First-principles data

tetragonal WSi2 (tungsten disilicide) (space group #139), Ca diffusing by the vacancy mechanism, on Si's site, paired with a vacancy of Si by optB86b-vdW on r2SCAN geometries (remark: not checked against measurements; may not be converged with the cell's size) => solute–vacancy binding energy (positive = attractive) 0.82 eV
single interstitial Co atom in a-La2Hf2O7, charge +1, Fermi level at mid-gap, mean over cells' lowest sites by PBEsol on r2SCAN geometries (remark: not checked against measurements; a learned potential made the glass; the glass settled further in some cells) => heat of solution relative to bulk Co 1.80 eV, solution energy relative to an isolated Co atom -4.02 eV
cubic Sc2O3 (space group Ia-3), Al on Sc's site next to Zr on Sc's site, in its lowest form at each charge by r²SCAN (remark: its two charges lie on unlike sites or axes; not checked against measurements) => charge-state transition level (1+/0) referenced to the VBM 4.25 eV, pressure coefficient of the (+1/0) transition level relative to the valence band maximum 9 meV/GPa, d(EC − ET)/dp, +1/0 level -1 meV/GPa
amorphous In-Ga-Zn-O (In:Ga:Zn = 1:2:1), O atom (bonded to 1 In and 2 Ga at 1.84 to 2.27 Å), defect-free, quenched sample 5 by HSE06 on r2SCAN geometries (remark: such values missed their lab check; a learned potential made the glass) => C_Q(¹⁷O) -3.94 MHz